At the RPBE level, Mg substituting for Cu at the Σ5 (310)[001] symmetric tilt grain boundary in fcc Cu (one Mg atom per 0.20 nm² of boundary, pulled along its normal at 0 K with the lateral lattice held, 40-site bicrystal 3.6 Å across at its narrowest with boundaries 12 Å apart, strain counted from the clean bicrystal's length, tension positive) shows a normal stress under 18% tensile strain of 12.4 GPa, a normal stress under 18.75% tensile strain of 12.4 GPa and a normal stress under 19.5% tensile strain of 12.3 GPa. According to TASK, one C atom replacing O in the vicinity of the bixbyite-type In2O3(001)/amorphous Al2O3 interface (in bixbyite In2O3, 2.5 Å from interface 1) (remark: one site in one model; a metastable level in HSE06; the defect moves or rebonds away from this site; includes a wider rearrangement of the stack; an unsure charge correction; the same calculation in HSE06 missed its lab check) has a +6/+4 transition level above the VBM of bixbyite In2O3 of 1.35 eV. At the HSE06-D3(BJ)//r²SCAN+rVV10 level, the ligand transfer F* + AlCl(CH3)2 → Cl* + AlF(CH3)2, which hands Cl to a top Cd atom (originally bonded to 7 F) on CdF2 (111) surface (surface area of 1.50 nm² per cell) (remark: not checked against measurements) shows a ΔE of the deepest bound state found vs. the separated reactants of -3.05 eV and a ΔEr from the lowest-energy bound state found to the separated products of 1.99 eV. At the HSE06 ΔSCF on r²SCAN+rVV10 geometries level, a C atom (in a molecule with no bond to the surface; bonded to 2 H, N and C) of intact adsorbed (3-aminopropyl)triethoxysilane on hydroxylated α-Al2O3(0001), with 15.3 bridging OH per nm² (coverage 0.73 per nm²) (remark: its lab check passed, but had no case like this) shows a binding energy Eb of the carbon 1s level with respect to the vacuum level of the surface without adsorbates (calibrated to one measured line) of 290.72 eV. At the r2SCAN level, an O atom (bonded to 3 Ga; to 2 Ga without the defect; 2.58 Å from the defect) at an O vacancy holding two H (charge 0; as two H on metals; the missing O was bonded to 3 Ga; nearest metals Ga at 1.7 Å, Ga at 1.9 Å, Ga at 2.0 Å, Ga at 3.2 Å and Zn at 3.2 Å) in amorphous ternary oxide containing gallium and zinc in a mole ratio of 5 to 1 (remark: such values missed their lab check; a learned potential made the glass; includes a lasting rearrangement of the glass) shows a C_Q(¹⁷O) of 4.89 MHz and a quadrupole asymmetry parameter η of 0.11. At the transition-state theory with Eckart tunneling on PW6B95-D3(BJ)//ωB97X-D3(BJ) level, the gas-phase proton-transfer reaction Pt(CH3O)(CH3)(CO)2 + CH3OH → Pt(CH3O)2(CO)2 + CH4 (remark: the same calculation in ωB97M-V missed its lab check on rates) shows a log₁₀ of the rate coefficient in cm³ molecule⁻¹ s⁻¹ at 100 °C in the high-pressure limit of -41.0, a log₁₀ of the rate coefficient in cm³ molecule⁻¹ s⁻¹ at 200 °C in the high-pressure limit of -35.6, a log₁₀ of the rate coefficient in cm³ molecule⁻¹ s⁻¹ at 300 °C in the high-pressure limit of -31.9 and a log₁₀ of the rate coefficient in cm³ molecule⁻¹ s⁻¹ at 400 °C in the high-pressure limit of -29.3. At the RPBE//rev-vdW-DF2 level, the dissociation of adsorbed HCOOH to adsorbed CHOH and O on Ir(111) with 3.1 preadsorbed acetylacetonate ligands per nm² (1.61 nm² cell, acac: acetylacetonate) (remark: the layer has a lower arrangement that the search missed; counts from the reactant's rearranged layer; the top may be too high, as its layer is in a higher form than the reactant's; the search may have missed a lower arrangement of the layer) shows a transition-state energy relative to the gas-phase reactant of 2.77 eV. At the LDA level, AbC BaC-stacked SnSSe on PtSe2, with SnSSe ordered Se-Sn-S from the bottom (registry given bottom first, anions in caps, strained to a shared lattice constant a) (remark: not checked against measurements) shows a vacuum-aligned VBM (upper-side vacuum) of -5.991 eV and a conduction band minimum relative to the top vacuum level of -5.551 eV. According to DD-RSH-CAM, Pd(Ga) in luzonite Ga3AlAs4 (chemically ordered alloy) has a ZPL (h⁺ capture at q = -2) of 1.20 eV, an E_rel (h⁺ capture at q = -2) of 0.19 eV, a mean phonon energy ħω for hole capture at q = -2 of 21 meV, a S (Huang–Rhys, lower bound) for h⁺ capture at q = -2 of 8.9, a classical barrier for nonradiative hole capture in charge state -2 of 1.34 eV and an emission peak energy for radiative hole capture in charge state -2 of 1.01 eV. At the HSE06 on r²SCAN geometries level, an O atom (bonded to 4 In; 3.27 Å from the defect) at interstitial H (charge +1; as a hydroxyl; nearest metals Ga at 2.4 Å, In at 2.5 Å, In at 2.8 Å, In at 2.9 Å and In at 3.0 Å) in non-crystalline In–Ga–Zn oxide with [In]:[Ga]:[Zn] = 3:2:1 (remark: such values missed their lab check; a learned potential made the glass) shows a C_Q(¹⁷O) of 3.09 MHz. At the r²SCAN+rVV10 level, an orthorhombic (Pca2_1) HfO2(001) ferroelectric capacitor with Mo(110) electrodes at zero bias (abrupt single-domain model, 10 cation planes across the film, bcc Mo lattice-matched to the film by strain, cubic fluorite as the polarization reference) (remark: the same calculation in HSE06 missed its lab check) shows an electron Schottky barrier height with polarization pointing away from the interface of 1.92 eV, an electron Schottky barrier height with polarization pointing toward the interface of 2.37 eV, a p-type Schottky barrier with polarisation pointing away from the interface of 3.05 eV and a Φp (P pointing toward the interface) of 2.60 eV. According to PBEsol, fluorine diffusion in the Mo lattice (remark: the same calculation in r2SCAN missed its lab check) has an Em of interstitial F of 0.24 eV. According to TASK on r²SCAN geometries, Ge (Fd-3m) with V on 0.781% of the Ge sites (3.4×10²⁰ cm⁻³) (periodic array of neutral dopants, at the undoped r2SCAN lattice, no spin-orbit coupling, conduction band edge taken at L) (remark: the same calculation in HSE06 missed its lab check) has a doping-induced increase in optical bandgap of 0.441 eV, a free-hole optical mass m_opt of 0.291 m_0 and a bare free-carrier plasmon energy of 1.27 eV. At the r²SCAN+rVV10 level, a slab model of the antipolar orthorhombic Pbca HfO2 (211) surface (free-standing, 5 cation layers) (indexed in a 10.0 × 5.2 × 5.0 Å basis, double-sided replacement of oxygen with NH, 4 per side per 89 Å² cell) (remark: not checked against measurements) shows a distance between cation planes 1 and 2, counting inward from the surface (average of top and bottom faces) of 2.922 angstrom and a distance between cation planes 2 and 3, counting inward from the surface (average of top and bottom faces) of 2.938 angstrom. According to harmonic transition-state theory on rev-vdW-DF2, the reaction SiI3OH* → SiI3* + OH* on Si-terminated hexagonal MoSi2(10-11) (remark: this method missed its lab check on barriers; the surface itself rearranges) has a log10 of the forward rate constant in s⁻¹ at 200 °C of 3.9, a log10 of the forward rate constant in s⁻¹ at 300 °C of 5.3, a log10 of the forward rate constant in s⁻¹ at 400 °C of 6.3 and a log10 of the reactive sticking probability at 300 °C of -6.1. According to PBEsol on HSE06 geometries, Fe on B's site in BN [F-43m] (charge -1, spin 2, about D2d symmetry) (remark: not a gapped ground state in this method) has an integrated spin density summed over all B sites of 0.26 electrons, an integrated spin density summed over all Fe sites of 3.02 electrons and an integrated spin density summed over all N sites of 0.72 electrons. According to LAK on r²SCAN geometries, an O atom (bonded to 2 Ga and 1 Zn; 3.95 Å from the defect) at interstitial H (charge -1; as H on metal; nearest metals Zn at 1.6 Å, Zn at 1.7 Å, Zn at 2.8 Å, Zn at 3.1 Å and Zn at 3.2 Å) in amorphous ternary oxide containing gallium and zinc in a mole ratio of 1 to 5 (remark: such values missed their lab check; a learned potential made the glass; usually not the lowest form at this charge; includes a lasting rearrangement of the glass) has a C_Q(¹⁷O) of 4.07 MHz. According to r2SCAN, a complex of a vanadium atom occupying a silicon lattice site and a magnesium atom occupying a silicon lattice site in 4H-silicon carbide (4H polytype, charge state +1, point group Cs) has an interatomic distance d_Mg–C from the defect Mg, averaged over 4 adjacent C atoms of 2.113 angstrom and a total spin moment m_spin of 2 Bohr magnetons. According to HSE06, a P vacancy near the Al2O3/In-terminated InP(001) interface (7.9 Å into the InP from interface 2, the lower cation-terminated (001) face of InP against Al2O3, at a site bonded to 4 In) (remark: one site in one model; this method missed its lab check) has a +1/-1 CTL referenced to the VBM of amorphous Al2O3 of 2.27 eV and an E_CBM(a-Al2O3) − ε(+1/-1) of 3.17 eV. At the r2SCAN level, sodium diffusing by the vacancy mechanism in Pd2Si (palladium silicide) [P-62m, No. 189] (on the Pd sublattice, in a pair with one Pd vacancy) shows a Q_Bader(Na), lowest-energy state of 0.79 e, a μ(Na) in the lowest-energy state of 0 Bohr magnetons, a relaxation volume Ω_rel of the lowest-energy state of -1.6 Å3, a nearest sodium-palladium separation in the lowest-energy state of 2.80 angstrom and a nearest sodium-silicon separation in the lowest-energy state of 2.83 angstrom. According to r2SCAN, Pt(i) in hexagonal lanthanum oxide [P-3m1, No. 164] (remark: this charge state isn't settled) has a net atomic charge of Pt from Bader analysis, defect charge state -2 of -0.96 e. According to ωB97M-V/SMD//B3LYP-D4, the oxidation of the Ge–Si bond in SiGe (modeled as a GeH(SiH3)(OH)-SiH3 cluster) by H2O2 together with F⁻ in aqueous solution (microsolvated by 3 additional waters, 1 M etchant with its components preassociated, oxidation via a stepwise route) (remark: this method missed its lab check; ωB97M-V's barriers for Ge and SiGe are far above those from measured etch rates) has an activation free energy at 25 °C (largest rise from the reactants or any earlier minimum) of 90.1 kJ mol⁻¹ and a log₁₀(k_TST/s⁻¹) per bond (25 °C, [preassociated etchant] = 1 M) of -3.0. According to r²SCAN+rVV10, initially bare tetragonal SrTiO3(001), SrO-ended, after replacing 0.8 O per nm² by 2 Cl each (1.21 nm² cell) (remark: from a provisional projection) has a baseline mean ICOHP per surviving Ti–O back bond, prior to modification, surface Ti that goes on to bond 1 added Cl of -4.44 eV and an avg. ICOHP (Ti–O back bonds, intact), after modification, surface Ti bound to 1 added Cl of -5.23 eV. According to PBEsol on r²SCAN geometries, an extra Sb atom in amorphous TiN (relaxed from the largest voids, mean over sites) (remark: the same calculation in r2SCAN missed its lab check; a learned potential made the glass; other atoms move most in some hops; some hops don't start from their lowest state; the glass settled further at some sites; an estimate, as the glass settled further at some sites; single hops understate the barrier to diffusion) has a transition-state solution energy for the easiest hop, relative to bulk antimony of 3.99 eV. At the PBE0-D3(BJ)//ωB97X-D3(BJ) level, the gas-phase ion-pair formation e⁻ + Hf(OMe)3(OSiMe3) → Hf(OMe)2(OSiMe3)⁺ (rearranged) + OCH3⁻ + e⁻ (remark: not checked against measurements) shows a thermochemical threshold Eth(0 K) of 9.13 eV. At the HISS level, Zn_Hf point defect close to the interface of amorphous HfO2 on amorphous InGa3Zn2O8 (interface 2, depth 2.5 Å into a-HfO2, 6 oxygen neighbors) (remark: one site in one model; a metastable level in HSE06; not converged with the cell's size; the same calculation in HSE06 missed its lab check) shows a -1/-2 CTL referenced to the VBM of amorphous InGa3Zn2O8 of 1.66 eV. According to HSE06 on r²SCAN geometries, a Ga atom (bonded to 5 O; to 4 O without the defect; 3.90 Å from the defect) at an O vacancy holding one H (charge +1; as H on metal; the missing O was bonded to 2 Ga and 1 Zn; nearest metals Ga at 1.8 Å, Zn at 2.0 Å, Ga at 2.8 Å, Zn at 3.3 Å and Ga at 3.5 Å) in non-crystalline In–Ga–Zn oxide with [In]:[Ga]:[Zn] = 1:3:2 (remark: such values missed their lab check; a learned potential made the glass; includes a lasting rearrangement of the glass) has a ⁷¹Ga C_Q of -13.8 MHz. According to HSE06 on r²SCAN geometries, an O atom (bonded to 3 In and 1 Ga; 3.17 Å from the defect) at an O vacancy holding two H (charge 0; as two H on metals; the missing O was bonded to 4 In; nearest metals In at 2.1 Å, In at 2.2 Å, In at 2.4 Å, In at 2.6 Å and In at 3.8 Å) in non-crystalline In–Ga–Zn oxide with [In]:[Ga]:[Zn] = 3:1:1 (remark: such values missed their lab check; a learned potential made the glass; the structure isn't a minimum in HSE06; the sign means little, as η is near 1) has a C_Q(¹⁷O) of -1.72 MHz. At the binary-encounter-Bethe (BEB) theory on Hartree-Fock orbitals with an ωB97M-V threshold level, gaseous SeOF2 (name: difluorooxoselenium) (remark: this method missed its lab check) shows a σ_max (total electron-impact ionization) of 5.97 Å². According to HSE06 ΔSCF on r²SCAN+rVV10 geometries, a C atom (bonded to 3 H and Pt; C-Pt 2.05 Å) of intact adsorbed Pt(MeCp)Me3 on bare Si(100), with buckled dimers (p(2×2)) (coverage 0.85 per nm²) (remark: not checked against measurements; partly dissociated, with a bond stretched by over 18%; at best metastable, as a reacted form is lower) has a core-level C 1s binding-energy shift (relative to C bonded to 3 H and Pt in gaseous Pt(MeCp)Me3) of -0.59 eV. According to r²SCAN ΔSCF, a Ga atom (neighbours O at 1.77, 1.87 and 1.90 Å; H at 1.74 Å; nearest metal Ga at 3.15 Å; 1.74 Å from the defect) at an O vacancy holding one H (charge +1; as H on metal; the missing O was bonded to 1 In and 2 Ga; nearest metals Ga at 1.8 Å, Ga at 1.9 Å, In at 2.4 Å, Ga at 3.2 Å and Ga at 3.5 Å) in non-crystalline In–Ga–Zn oxide with [In]:[Ga]:[Zn] = 1:4:1 (remark: not checked against measurements; a learned potential made the glass; without the cell's charged background, about 0.2 eV higher per unit of positive charge) has a gallium 2p core-level binding energy minus its mean value in the film without defects of 0.37 eV. At the HSE06 (relaxed in HSE06) level, interstitial H in amorphous In2O3 (in cells of 150 atoms) (150-atom supercell, sample 3) (remark: a learned potential made the glass; the activation energy is too high, to judge by measurements on In-Ga-Zn oxides) shows a long-range migration barrier from the lowest-energy site, charge state +1 of 1.29 eV.